{"compound": "Heusler LiPd2Ge", "space_group": "Fm-3m, cubic", "method": "r2SCAN", "elastic modulus C44 [GPa]": 71.63, "Poisson's ratio (Hill)": 0.395}
{"compound": "V2MoReSeS7", "system": "two-dimensional crystal, with the lattice vectors of W2MoReSeS7", "method": "r2SCAN", "net spin moment [Bohr magnetons per atom]": 0.08}
{"compound": "ordered Hf0.5Zr0.5O2", "space_group": "Pc, monoclinic", "system": "-2.4% (001) biaxial strain, out-of-plane dimension fixed", "method": "r2SCAN", "directional harmonic mean hole mass ⟨1/mh*⟩⁻¹ [m0]": 1.658, "energy relative to the unstrained structure [meV/atom]": 22.46, "mean biaxial stress (tension positive) [GPa]": -13.04}
{"compound": "Ag2PdSn", "space_group": "Pm, monoclinic", "method": "PBEsol", "mean atomic volume [Å^3/atom]": 17.2}
{"compound": "ZrTiCo2As2", "space_group": "P-4m2, tetragonal", "method": "BLYP", "remark": "doubtful", "ε∞ (isotropic average)": 19.99, "zero-frequency electronic refractive index (directional average)": 4.471}
{"compound": "Ta2S5", "space_group": "C2/m, monoclinic", "method": "PBEsol", "cell parameter a [angstrom]": 15.14, "b-axis lattice constant [angstrom]": 4.659, "crystallographic density Dx [g cm⁻³]": 4.959, "average nearest-neighbour interatomic distance [angstrom]": 2.277, "conventional unit-cell parameter β [°]": 91.36, "shortest center-to-vertex distance in the Ta coordination polyhedron [angstrom]": 2.180}
{"compound": "CuIn2PS2", "space_group": "I-4m2", "system": "at 6 GPa", "method": "PBE", "calculated smallest direct gap [eV]": 0.168}
{"compound": "ordered In1.5Al0.5O3", "space_group": "Cm, monoclinic", "method": "PBEsol", "effective mass of electrons [m0]": 0.19}
{"compound": "Na2ZnSi2O6", "space_group": "Fdd2, orthorhombic", "system": "under uniaxial strain of +2.25% in the [010] direction", "method": "PBE", "largest Zn–ligand distance in the first coordination shell [angstrom]": 1.992, "strain averaged over the two transverse directions [%]": -0.742}
{"compound": "Zn2GaAl3O8", "space_group": "R-3m, rhombohedral", "method": "r2SCAN", "effective mass of electrons [m0]": 0.34}
{"compound": "ordered Zr0.5Ti0.5Si", "space_group": "Pmc2_1, orthorhombic", "system": "under uniaxial strain of -0.5% in the [001] direction", "method": "PBE", "electronic density of states near the Fermi level (within about 0.2 eV) [states/eV per atom]": 0.289}
{"compound": "TaW4C5", "space_group": "P-6m2, hexagonal", "method": "MACE-MPA-0 (machine-learned potential)", "mean atomic volume [Å^3/atom]": 10.5}
{"compound": "hcp Cd", "method": "PBEsol", "electronic density of states near the Fermi level (within about 0.2 eV) [states/eV per atom]": 0.217, "avg. Fermi velocity vF [10⁵ m/s]": 14.39}
{"compound": "LaPtSb", "space_group": "F-43m, cubic", "method": "r2SCAN", "mean atomic volume [Å^3/atom]": 26.6}
{"compound": "TlAl2CAs", "space_group": "P4mm, tetragonal", "method": "PBEsol", "remark": "doubtful", "electronic density of states near the Fermi level (within about 0.2 eV) [states/eV per atom]": 0.107}
{"compound": "VHfSi2", "space_group": "P2_1/m, monoclinic", "method": "PBEsol", "V-site bond length averaged over the 7 nearest neighbours [angstrom]": 2.584}